DFT results

Compound	Space group	System	Functional	Remark	Result
rhombohedral C₃Mo₂Zr₂	R3m, #160	(112̄0)-oriented surface, 6.3 Å thick	r2SCAN+SOC	-	N(E) within ~0.2 eV of EF 0.620 states/eV per atom
rhombohedral AuBiSn₂	R3m, #160	(112̄0)-oriented surface, 4.3 Å thick	MVS	-	WF 4.73 eV
orthorhombic FeNb₈	Fmmm, #69	(010)-oriented surface, 14.5 Å thick	PBEsol	-	surface energy σ 2.55 J m-2
CHf₂Se MAX phase	-	neutral antisite Se on the C sublattice (Se_C), 32 atoms per supercell, pure elements as reference	AM05	doubtful: it includes the strain energy of another functional's geometry	E_form 1.80 eV
hexagonal Al₅Rh₂	P6₃/mmc, #194	Zn-on-Rh substitution (Zn_Rh) (12-fold site), 1/8 substitution	PET-OMat-S (machine-learned potential)	-	ΔE_sub 2.92 eV
monoclinic AgCdInSe₃	Cm, #8	-	HSE06	-	calculated widest band gap in the vicinity of the Fermi level 0.738 eV; calculated E_gap (HOMO-LUMO) 0.738 eV
A15 PdV₃	Pm3̄n, #223	Na-on-vanadium substitution (Na_V), 1/24 substitution	PBEsol	-	ΔE_sub 2.90 eV
4H-Ag	-	substitutional Ca (Ca_Ag) (site 2 of 2), 1/36 substitution	MACE-MPA-0 (machine-learned potential)	-	ΔE_sub -0.60 eV